Calculated properties

With PBEsol, we obtain for In₅P₃Sb₂(112̄0) surface (space group #160) (film thickness 6.5 Å) an ionization potential of 4.97 eV.